| formula | space group | case | functional | remark | density of electronic states g(E) within roughly 0.4 eV on either side of the Fermi level [states/eV per atom] |
|---|---|---|---|---|---|
| tetragonal Ru2IrCuAl4 | P4/mmm | - | r2SCAN+SOC | - | 0.302 |
| tetragonal Nb2VW | P4/mmm | - | HSEsol | not the ground state; doubtful | 1.020 |
| cubic W3Mo5 | Im-3m | Pb-for-Mo substitution (next to 8 Mo), 1 in 20 | HSE06 | - | 0.379 |
| orthorhombic Ba2Au4Sn3Sb | C222 | Ag-for-Au substitution (site 1 of 3), 1 in 12 | HSE06 | - | 0.379 |